a free-standing (011) film of 8 cation layers cut from polar orthorhombic (Pca21) HfO2, polar axis c, at -3% biaxial strain, with 1 × (OH⁻ added on the positive face and H⁺ added on the negative face) per 35 Å² cell / r2SCAN+rVV10 (remark: not checked against measurements; it may have no barrier to the lower form; only metastable) / mean cation–anion bond length in cation layer 1 (numbered from the positively polarized face): 2.059 angstrom / mean cation–anion bond length in cation layer 2 (numbered from the positively polarized face): 2.098 angstrom / mean cation–anion bond length in cation layer 3 (numbered from the positively polarized face): 2.114 angstrom / mean cation–anion bond length in cation layer 4 (numbered from the positively polarized face): 2.110 angstrom / mean cation–anion bond length in cation layer 5 (numbered from the positively polarized face): 2.110 angstrom / mean cation–anion bond length in cation layer 6 (numbered from the positively polarized face): 2.110 angstrom